Calculated properties

4H-carborundum (#186), complex of Ga at the Si position and H at an interstitial site, on the quasi-cubic site of Si, net spin 1 μB at charge -1 and 0 μB at charge -2; HISS (remark: one charge is never the lowest (negative U); the pair isn't bound at some charges; such values missed their lab check); PL FWHM (0 K, electron capture, initial charge -1): 0.61 eV; PL FWHM (0 K, hole capture, initial charge -2): 0.52 eV
Si (elemental silicon), complex of a substitutional Zn impurity and Na at an interstitial site, net spin 1 μB at charge 0 and 0 μB at charge -1; HISS (remark: such values missed their lab check); PL FWHM (0 K, electron capture, initial charge 0): 0.20 eV; PL FWHM (0 K, hole capture, initial charge -1): 0.11 eV
monoclinic HfO2 (P21/c), W on Hf's site next to a vacancy of O, on the O site with 3 Hf neighbours at a mean 2.08 Å, net spin 2 μB at charge +2 and 1 μB at charge +1, in a metastable form at charge +2 and +1; HISS (remark: such values missed their lab check); PL FWHM (0 K, electron capture, initial charge +2): 0.49 eV
hexagonal lanthanum sesquioxide, N at the O position, net spin 0 μB at charge +5 and 1 μB at charge +4; HSE06 (remark: an unsure charge correction; such values missed their lab check); PL FWHM (0 K, electron capture, initial charge +5): 0.53 eV
wurtzite AlN (P63mc), Sc on Al's site next to interstitial H, net spin 0 μB at charge +1 and 1 μB at charge 0, in a metastable form at charge 0; DD-r2SCAN (remark: one charge is never the lowest (negative U); such values missed their lab check); PL FWHM (0 K, hole capture, initial charge 0): 0.65 eV
monoclinic ZrO2 (P21/c), Tc on Zr's site, net spin 2 μB at charge -3 and 1 μB at charge -4, in a metastable form at charge -3; DD-r2SCAN (remark: one charge is never the lowest (negative U); one vibration describes it poorly; the host also self-traps holes; such values missed their lab check); PL FWHM (0 K, hole capture, initial charge -4): 0.40 eV
HfZrO4 (hafnium zirconate) (#7), complex of Sc at the Hf position and an O vacancy, on the O site with 2 Hf + 2 Zr neighbours at a mean 2.19 Å, net spin 0 μB at charge -1 and 1 μB at charge -2; r2SCAN (remark: the pair isn't bound at some charges; the host also self-traps holes; such values missed their lab check); PL FWHM (0 K, hole capture, initial charge -2): 0.47 eV
CdTe (cadmium(II) telluride), Ge at the Cd position, net spin 0 μB at charge +2 and 1 μB at charge +1; r2SCAN (remark: such values missed their lab check); PL FWHM (0 K, electron capture, initial charge +2): 0.17 eV
β-Ga2O3 (C2/m), Hf on Ga's site next to a vacancy of Ga, on the Ga site with 4 O neighbours at a mean 1.84 Å and the Ga site with 4 O neighbours at a mean 1.84 Å, net spin 1 μB at charge -1 and 0 μB at charge -2, in a metastable form at charge -1; DD-r2SCAN (remark: it has rearranged away from the named sites; one charge is never the lowest (negative U); such values missed their lab check); PL FWHM (0 K, electron capture, initial charge -1): 0.60 eV
beta-Si3N4 (P63/m), Hf on Si's site next to a vacancy of N, on the N site with 3 Si neighbours at a mean 1.73 Å, net spin 1 μB at charge 0 and 0 μB at charge -1; HISS (remark: such values missed their lab check); PL FWHM (0 K, electron capture, initial charge 0): 0.54 eV; PL FWHM (0 K, hole capture, initial charge -1): 0.54 eV
InGaZnO4 (indium gallium zinc oxide) (#10), complex of Mg at the Zn position and N at the O position, with its cations ordered, on the O site with 2 Ga + 2 Zn neighbours at a mean 2.03 Å, net spin 1 μB at charge 0 and 0 μB at charge -1; HSE06 (remark: the pair isn't bound at some charges; such values missed their lab check); PL FWHM (0 K, hole capture, initial charge -1): 0.47 eV